bare Cu(111), O atom (bonded to C; O-C 1.16 Å; one of 3 alike) of intact adsorbed Ni(CO)4, coverage 1.14 per nm² by RPBE ΔSCF on r2SCAN+rVV10 geometries (remark: its lab check passed, but had no case like this) -> core-level O 1s binding energy (from the Fermi level, calibrated to one measured line) 531.81 eV
gas-phase oxidative addition Rh(C2H4)Cp + Cl2 → Rh(C2H4)CpCl2 by ωB97X-D3(BJ) -> Hirshfeld charge on the Rh in the first reactant 0.31 e, Cl-Cl distance (reacting bond in the second reactant) 1.98 Å, Cl-Cl Mayer bond order (reacting bond in the second reactant) 1.10, Hirshfeld charge on the Cl at the reaction site in the second reactant 0 e
α-cristobalite SiO2(101) with a single-silanol density of 4.9 nm⁻², band of the antisymmetric Sn-N stretch of N bonded to two C and Sn (mixed with the skeletal bend at N bonded to two C and Sn; 2 modes per cell) at the reacting site after the step O-SiMe3* + Sn(NMe2)4 → O-Sn(NMe2)3* + SiMe3(NMe2) (earlier: SiMe3(NMe2) binds at O-H and loses NMe2 as HNMe2), 1.6 nm² cell by PBEsol (remark: such values missed their lab check in r2SCAN+rVV10; the product may have lower forms) -> harmonic wavenumber (intensity-weighted mean) 504 cm-1
a-Ta48N12O40, melt-quenched, atoms at rest by LDA + Kubo-Greenwood on PBEsol geometries (remark: the same calculation in r2SCAN missed its lab check on glasses; the true value may be far higher, owing to localization; not fully relaxed; a learned potential made the glass) -> residual resistivity 534 μΩ cm